First-principles data

We ran rev-vdW-DF2 on a CaN2Ta(11-20) slab (R-3m, #166) (9.4 Å film) and found that its electronic DOS in a window of about ±0.2 eV centered on the Fermi energy is 0.266 states/eV per atom.

When Ag4Ge2Sr (Cmmm, #65) is calculated with GGA-PBEsol, the electronic DOS in a window of about ±0.2 eV centered on the Fermi energy is 0.319 states/eV per atom, the modulus of rigidity (Hill average) is 31.21 GPa, the Hill-averaged Young's modulus is 82.73 GPa, the Poisson's ratio (Voigt–Reuss–Hill average) is 0.325, the longitudinal wave speed cL in a polycrystal is 3.880 km s⁻¹ and the transverse acoustic velocity vT in polycrystalline form is 1.974 km s⁻¹.

When the (110) surface of Hf2ZrIrN (Cmcm) (9.3 Å film) is calculated with HSE, the electronic DOS in a window of about ±0.2 eV centered on the Fermi energy is 0.525 states/eV per atom.

We ran HSE12+SOC on the (001) surface of WMo2Si6 (Fmmm) (20.3 Å film) and found that its electronic DOS in a window of about ±0.2 eV centered on the Fermi energy is 0.130 states/eV per atom.